Computed values

crystal; symmetry; system; theory; electron affinity [eV]
Cu2SnS3; Cc; (010) surface, 5.8 Å film; PBE+D3(BJ); 4.81